First-principles data

1. isolated Ru adatom on Ir(111) covered with 0.25 ML of C: PBEsol (remark: not checked against measurements; the added element's arrangement is assumed) E_d (hopping, easiest direction) 1.560 eV
2. a single Y adatom on Al(100): RPBE (remark: the same calculation in r2SCAN+rVV10 missed its lab check on barriers) E_d (hopping, easiest direction) 0.433 eV, E_a (exchange mechanism, adatom with surface atom) 0.258 eV
3. a single W adatom on Cu(100) with Au in a quarter of its top layer: r2SCAN+rVV10 (remark: not checked against measurements; a lower route may have been missed; a lower site may have been missed; the adatom is metastable, as it's lower once it enters or rearranges the surface; it may sink or react before it hops; the adatom is partly embedded, or the surface buckles under it; functionals disagree on its spin; the added element's arrangement is assumed) E_d (hopping, easiest direction) 0.501 eV, E_a (exchange mechanism, adatom with surface atom) 0.231 eV
4. Rh/Nb(110) (single adatom): r2SCAN+rVV10 (remark: this method missed its lab check on barriers) E_d (hopping, easiest direction) 0.490 eV
5. Sb/Ni(111) (single adatom): r2SCAN+rVV10 (remark: this method missed its lab check on barriers) E_d (hopping, easiest direction) 0.090 eV
6. single Pd adatom on bare CoSi2(111), ending in a Si-Co-Si trilayer: r2SCAN+rVV10 (remark: this method missed its lab check on barriers) E_d (hopping, easiest direction) 1.161 eV
7. adsorbed Ti monomer on compressively strained W(110) (1.5%, biaxial): PBEsol (remark: not checked against measurements) E_d (hopping, easiest direction) 0.468 eV
8. single Zn atom adsorbed on TiN(111) with a monolayer of NH in the positions the next N layer would occupy: RPBE (remark: the same calculation in r2SCAN+rVV10 missed its lab check on barriers; an idealized termination) E_d (hopping, easiest direction) 0.000 eV
9. Sn/Os(0001) (single adatom): RPBE (remark: the same calculation in r2SCAN+rVV10 missed its lab check on barriers) E_d (hopping, easiest direction) 0.098 eV
10. Rh/Pt(111) (single adatom): r2SCAN+rVV10 (remark: this method missed its lab check on barriers) E_d (hopping, easiest direction) 0.165 eV
11. Mg/Ti(0001) (single adatom): r2SCAN+rVV10 (remark: this method missed its lab check on barriers) E_d (hopping, easiest direction) 0.200 eV
12. Zr/Pd(111) (single adatom): RPBE (remark: the same calculation in r2SCAN+rVV10 missed its lab check on barriers; the slab's magnetism may be an artefact) E_d (hopping, easiest direction) 0.098 eV
13. F/Mo(100) (single adatom): RPBE (remark: the same calculation in r2SCAN+rVV10 missed its lab check on barriers; the search for paths was incomplete) E_d (hopping, easiest direction) 0.053 eV
14. Al/Rh(110) (single adatom): r2SCAN+rVV10 (remark: this method missed its lab check on barriers; the slab's magnetism may be an artefact) E_d (hopping, easiest direction) 0.221 eV, hopping diffusion barrier along the second easiest direction 1.433 eV, E_a (exchange mechanism, adatom with surface atom) 0.502 eV
15. Ga monomer on bare MgO(100): r2SCAN+rVV10 (remark: this method missed its lab check on barriers) E_d (hopping, easiest direction) 0.117 eV
16. P/Hf(0001) (single adatom): PBEsol (remark: the same calculation in r2SCAN+rVV10 missed its lab check on barriers) E_d (hopping, easiest direction) 0.108 eV